Calculated properties

1. trigonal TlRaIO6 (P312, trigonal), 600 K: r²SCAN frequency ω at which the normalized cumulative κ_L reaches 50% 35 cm⁻¹, frequency ω at which the normalized cumulative κ_L reaches 90% 177 cm⁻¹